crystal; space group; case; functional; remark; result
InGa5Se5S; Cm; sheet, 2 layers; LDA; -; directionally averaged hole effective mass (harmonic mean) 3.726 m0
SnSiS2Te2; P21; -; LAK; doubtful; directionally averaged hole effective mass (harmonic mean) 1.795 m0
Mg2GaSbN4; Pmc2_1, orthorhombic; -; optPBE-vdW; doubtful; directionally averaged hole effective mass (harmonic mean) 1.540 m0
AuGaSe2; P4_2/m, tetragonal; -; LDA; -; directionally averaged hole effective mass (harmonic mean) 1.559 m0
TiSi3C4; Cm, monoclinic; -; OFR2; -; directionally averaged hole effective mass (harmonic mean) 1.203 m0
NaTaBr6; C2/m; -; r2SCAN; doubtful; directionally averaged hole effective mass (harmonic mean) 2.504 m0
BeMg2SeS2; Cm, monoclinic; -; r2SCAN+D4; -; directionally averaged hole effective mass (harmonic mean) 0.687 m0
MgZn2SSe2; I-4m2, tetragonal; -; r2SCAN; -; directionally averaged hole effective mass (harmonic mean) 0.412 m0
Pb4SnSSe4; C2/m; -; HISS; doubtful; directionally averaged hole effective mass (harmonic mean) 0.122 m0
Cs2CaI2Cl2; I4/mmm, tetragonal; -; PBEsol; -; directionally averaged hole effective mass (harmonic mean) 1.211 m0
AuAlSe2; I-42d, tetragonal; -; r2SCAN; -; directionally averaged hole effective mass (harmonic mean) 0.271 m0
AlPSiS; P3m1, trigonal; isolated sheet, 1 monolayer; rVV10; -; directionally averaged hole effective mass (harmonic mean) 2.336 m0
PoSbBr; P3m1; -; TASK; -; directionally averaged hole effective mass (harmonic mean) 0.259 m0
YAgOSe; R-3m, rhombohedral; -; PBEsol; -; "directionally averaged hole effective mass (harmonic mean) 0.914 m0; Hill-averaged shear modulus G_H 41.50 GPa; VRH-averaged elastic modulus E 109.4 GPa; elastic stiffness c11 142.1 GPa; elastic stiffness c12 78.19 GPa"
CdCl2; R-3m, rhombohedral; isolated sheet, 2L; r2SCAN+D3(BJ); doubtful; directionally averaged hole effective mass (harmonic mean) 1.157 m0
SrPbZn2O2S2; P3m1; sheet, 1 layer; LDA; -; directionally averaged hole effective mass (harmonic mean) 0.376 m0